At the r²SCAN level, Y3Rh8Pd in R3m, no. 160 shows a magnetic moment at the Pd site of 0.08 μ_B.

At the r2SCAN+rVV10 level, Cs2Ag2Cl5 in P4/mmm shows an occupation n_5p per Cs atom of 6.0, a barycentre of the filled part of the Cs 5p band referenced to the Fermi energy of -6.94 eV, an occupation n_4d per Ag atom of 9.7, a barycentre of the filled part of the Ag 4d band referenced to the Fermi energy of -2.95 eV, an occupation n_3p per Cl atom of 5.6 and a barycentre of the filled part of the Cl 3p band referenced to the Fermi energy of -2.33 eV.

At the r2SCAN+rVV10 level, C6H8Cl2N2Pd in P2/c, no. 13 shows an occupation n_2p per N atom of 4.0, a centre of gravity of the occupied N 2p states with respect to the top of the valence band of -7.18 eV, an occupation n_1s per H atom of 0.6, a centre of gravity of the occupied H 1s states with respect to the top of the valence band of -7.02 eV, an occupation n_4d per Pd atom of 8.7 and a centre of gravity of the occupied Pd 4d states with respect to the top of the valence band of -2.36 eV.

According to r2SCAN+U, LiMnPaO5 in C2/c, no. 15 has a VBM offset between the two spin channels of 0.32 eV and a width of the fully spin-polarized energy window above the CBM of 0.59 eV.